Simulation summary

We ran r²SCAN+D3(BJ) on Sb replacing Hg (site 2 of 2) in MgHgZnS₃ (P3m1, no. 156) (1 out of 6) (remark: doubtful: the moment doesn't fit the electron count, so bands are partly filled on this k-mesh) and found that its total spin magnetic moment of the cell is 0.778 μ_B and its maximum local spin moment is 0.083 μ_B.

We ran LDA on Ag replacing Pb (site 2 of 3) in Pb₆CdTe₇ (I4/mmm, no. 139) (1 out of 12) (remark: doubtful) and found that its total spin magnetic moment of the cell is 0.000 μ_B and its maximum local spin moment is 0.000 μ_B.

When Al replacing Hg (site 3 of 3) in MgCd₄Hg₃S₈ (P3m1, no. 156) (1 out of 9) is calculated with HSE06 (remark: doubtful), the total spin magnetic moment of the cell is 0.000 μ_B and the maximum local spin moment is 0.015 μ_B.

When Mn substituting for Si (site 2 of 2) in α-SrSiO3 (C2/c) (1 in 6) is calculated with PBEsol, the total spin magnetic moment of the cell is 3 μ_B and the maximum local spin moment is 2.247 μ_B.

When a neutral Li interstitial in RbMgBO3 (P213) (24-atom cell) is calculated with HLE16, the total spin magnetic moment of the cell is 1 μ_B and the maximum local spin moment is 0.146 μ_B.

We ran HISS on Fe replacing Nb in Ta₂NbO₆ (P4₂/mnm, no. 136) (1 out of 4) and found that its total spin magnetic moment of the cell is 3 μ_B and its maximum local spin moment is 3.654 μ_B.

We ran HISS on N replacing O (site 6 of 8) in Hf₂WTiO₈ (Pm, no. 6) (1 out of 16) and found that its total spin magnetic moment of the cell is 1 μ_B and its maximum local spin moment is 0.568 μ_B.

We ran r2SCAN on Si substituting for S (site 6 of 8) in ZnS (P3m1) (1 in 24) and found that its total spin magnetic moment of the cell is 2 μ_B and its maximum local spin moment is 0.382 μ_B.